Calculated properties

Calculations on monoclinic La₃Ru₂Ga₃ in C2/m, No. 12 with r2SCAN (remark: metallic, and in good metals electrons carry most of the heat) yield a ratio of bulk modulus to shear modulus of 2.25, a vl of 3.89 km/s, a vt of 2.05 km/s, an average sound velocity of 2.29 km/s, a Debye temperature TD of 239 K and an amorphous limit of the lattice thermal conductivity of 0.54 W/mK.